We ran r²SCAN+U on CuMg30NiO32 in P4/mmm and found that its mh (∥ ab) is 17 m_0.
When RbNb4Br11 in Pmma, no. 51 is calculated with r²SCAN+rVV10, the effective mass of holes in the a direction is 1.3 m_0, the effective mass of holes in the c direction is 6.2 m_0 and the effective hole mass parallel to b is 16 m_0.
When LuWO4Cl in P-1 is calculated with DFT (r2SCAN), the effective mass of holes in the c direction is 0.69 m_0, the valence-band hole effective mass at an angle of 12° to the reciprocal axis a* is 18 m_0 and the hole mass 5° off the (010) normal is 39 m_0.
When ordered Sn0.5Ge0.5Te in Pm, no. 6 is calculated with r²SCAN+rVV10, the mh at 17° to [100] is 0.057 m_0, the hole effective mass at 17° from the normal to the ab plane is 0.13 m_0 and the effective hole mass parallel to b is 0.21 m_0.
When TlAgFe2Cl8 in R-3 is calculated with r²SCAN+U+rVV10, the mh (∥ ab) is 12 m_0 and the effective mass of holes in the c direction is 22 m_0.
We ran DFT (r2SCAN) on K3NaMg2Sn2 in Pm, no. 6 and found that its mh* at 7° from [10−1] is 0.45 m_0, its effective hole mass parallel to b is 0.90 m_0 and its mh* at 7° from [101] is 3.6 m_0.
When CoAlPaO6 in P312, no. 149 is calculated with r²SCAN+U, the mh (∥ ab) is 5.9 m_0 and the effective mass of holes in the c direction is 2.5 m_0.
We ran DFT (r2SCAN) on Ba5Eu8Zn4O21 in I4/m and found that its mh (∥ ab) is 34 m_0 and its effective mass of holes in the c direction is 2.4 m_0.
When NaTlTiF6 in P312 is calculated with DFT (r2SCAN), the mh (∥ ab) is 1.9 m_0 and the effective mass of holes in the c direction is 1.1 m_0.
We ran r²SCAN+rVV10 on Ba2OClF in P3m1, no. 156 and found that its mh (∥ ab) is 5.0 m_0 and its effective mass of holes in the c direction is 33 m_0.
When Sb3AsS6 in Cmc21 is calculated with r²SCAN+rVV10, the effective hole mass parallel to b is 1.0 m_0, the effective mass of holes in the a direction is 2.1 m_0 and the effective mass of holes in the c direction is 2.3 m_0.
We ran r²SCAN+U+rVV10 on RbLi2MnCl6 in P1, no. 1 and found that its mh* at 19° from [1−1−1] is 1.4 m_0, its mh* at 14° from [11−1] is 3.9 m_0 and its mh* at 16° from [1−11] is 6.5 m_0.
We ran r²SCAN+rVV10 on CsAgSe4 in P212121 and found that its effective mass of holes in the a direction is 1.4 m_0, its effective mass of holes in the c direction is 2.4 m_0 and its effective hole mass parallel to b is 8.9 m_0.
When GeOF2 in P21 is calculated with r²SCAN+rVV10, the mh at 3° to [100] is 4.6 m_0, the effective hole mass parallel to b is 18 m_0 and the hole effective mass at 3° from the normal to the ab plane is 37 m_0.
When PbAs2Se4 in R-3m is calculated with r²SCAN+rVV10, the mh (∥ ab) is 0.54 m_0 and the effective mass of holes in the c direction is 0.80 m_0.
When Na3Ir2O6 in R-3, no. 148 is calculated with DFT (r2SCAN), the mh (∥ ab) is 6.3 m_0 and the effective mass of holes in the c direction is 0.57 m_0.